Computed values

According to ωB97M-V//ωB97X-D3(BJ), the gas-phase dissociative electron attachment e⁻ + Cu(acac)(PH3) → Cu(PH3)⁻ (as loosely held pieces) + acac (acac: acetylacetonato) (remark: not checked against measurements) has a thermochemical threshold at 0 K of 3.47 eV.